{"formula": "low-density amorphous InGaZnO4 (5.24 g/cm³)", "case": "O atom (neighbours Ga at 1.89 Å (which has 4 O), In at 2.12 Å (3 O), In at 2.15 Å (5 O); 3.39 Å from the defect) at an O vacancy (charge 0; the missing O was bonded to 2 In and 2 Zn; nearest metals In at 1.5 Å, Zn at 2.3 Å, In at 2.3 Å, Zn at 3.3 Å and Ga at 3.4 Å), broadening width 1 eV, energies corrected to reproduce the experimental peak in ZnO", "xc": "r2SCAN with a full core hole", "remark": "such values missed their lab check; a learned potential made the glass", "O K-edge onset energy (σ = 0.25 Mb) [eV]": 531.23, "normalized first moment of the O K-edge XAS spectrum over 528–548 eV [eV]": 538.14, "O K-edge XANES peak energy (peak 1 of 3) [eV]": 533.1, "O K-edge absorption peak energy (2nd of 3 peaks) [eV]": 536.4, "energy position of peak 3 of 3 in the O K-edge absorption spectrum [eV]": 542.3}